First-principles data

When P substituting for Rh at the coincidence interface of RhAl(110) with O-terminated α-quartz SiO2(0001) (substituting on the most open Rh site, one solute atom per 1.25 nm², matched at 10:6 surface cells, rotated by 0°, SiO2 strained by 0.9% and -1.1%) is calculated with r2SCAN meta-GGA (remark: not checked against measurements; an idealized interface, with no sites tried inside the SiO2; the partner has distorted), the segregation energy from substitutional solution in the RhAl bulk (negative when the solute is bound) is -6.40 eV.